Simulation summary

SrLa2Te2F4 in #139
functional: GGA-PBEsol
enthalpy of formation: -3.13 eV/atom

CaZrIr2 in #123
functional: optB86b-vdW
enthalpy of formation: -0.69 eV/atom

CaMgPd2Ge2 in #164
functional: PET-OMAD-S (machine-learned potential)
enthalpy of formation: -0.72 eV/atom

Ti6Nb2CN in #225
functional: AM05
remark: doubtful: it includes the strain energy of another functional's geometry
enthalpy of formation: -0.53 eV/atom

Zn2RuGa3 in R-3m
functional: LDA
enthalpy of formation: -0.03 eV/atom

ScIn2N3 in #44
functional: GGA-PBEsol
enthalpy of formation: -0.58 eV/atom

LuAgSe2 in #10
functional: vdW-DF2
remark: doubtful: it includes the strain energy of another functional's geometry
enthalpy of formation: -1.15 eV/atom

Be2Zn3S2Te3 in R3m
functional: GGA-PBEsol
enthalpy of formation: -0.47 eV/atom